First-principles data

PBE gives a substitutional S impurity at the N site (next to 2 Al and 4 Sc) in ordered Al0.2Sc0.8N (I4/m, tetragonal) (1 in 15) (remark: doubtful) a total spin moment per cell of 0.001 Bohr magnetons and a maximum local spin moment of 0.000 Bohr magnetons. WC predicts that a neutral vacant Se site (3-fold site) in a sheet of Sb2Se2Te (under -1.5% of biaxial strain in its plane, 35-atom cell) (remark: doubtful) has an ionisation energy of 5.09 eV. LDA predicts that a (0 1 0) slab of zinc germanium nitride (ZnGeN2) (P2_1/c, monoclinic) (15.9 Å film) has an ionisation energy of 6.18 eV. PBEsol predicts that a substitutional Zr impurity at the Nb site in TiNbSi4 (F222, orthorhombic) (1 in 6) has a substitution energy of 0.13 eV. AM05 gives neutral H in an interstitial position in thorium hexaboride (ThB6) (Pm-3m, cubic) (28-atom cell, B-rich) (remark: doubtful: it includes the strain energy of another functional's geometry) a defect formation energy of 1.09 eV. PBEsol predicts that the WMo5 (1 0 0) surface (C2/m, monoclinic) (7.7 Å film) has a γ_surf of 3.39 J m-2. PBEsol predicts that ordered Mg0.25Zn0.75O (Pm-3m, cubic) (remark: doubtful: it includes the strain energy of another functional's geometry) has an E_mix (ref. ZnO and MgO, both Fm-3m) of -7.238 meV atom⁻¹. PBEsol predicts that the (11-20) surface of SrInAl2Sb (P3m1) (4.5 Å film) has a γ_surf of 0.55 J m-2. PBEsol gives a substitutional Ge impurity at the Al site (5-fold site) in SrAl4 (I4/mmm, tetragonal) (2.78% Ge) a cell length a of 4.425 angstrom, a length of lattice vector c of 11.14 angstrom, an average nearest-neighbor distance at the 5-coordinate dopant site of 2.636 angstrom and a lattice volume change on a per-atom basis of -0.238 %. PET-OMat-S (machine-learned potential) predicts that a substitutional Zn impurity at the Al site in CsCl-type iron monoaluminide (1 in 16) has a substitution energy of 1.15 eV. PBEsol predicts that the Al4GeO8 (0 0 1) surface (C2/m, monoclinic) (15.1 Å film) has an ionisation energy of 6.66 eV. RPBE gives a neutral vacant Zr site in Li2ZrTeO6 (R3, rhombohedral) (40-atom cell, from the pure elements) (remark: doubtful: it includes the strain energy of another functional's geometry) a defect formation energy of 15.12 eV.